{"formula": "V_O with 2 added F near the a-Al2O3/a-SiO2 interface", "case": "1.7 Å into the amorphous SiO2 from interface 1", "xc": "TASK", "remark": "one site in one model; shallow levels aren't counted; includes a wider rearrangement of the stack", "stable charge with the Fermi level at the VBM of amorphous Al2O3 [e]": 1, "stable charge with the Fermi level at the CBM of amorphous Al2O3 [e]": 0.00}